Calculated properties

## AuGa (Pnma), (110) surface, 4.7 Å film
HSE06 results
remark: doubtful: it includes the strain energy of another functional's geometry
surface energy σ: 0.8 J/m²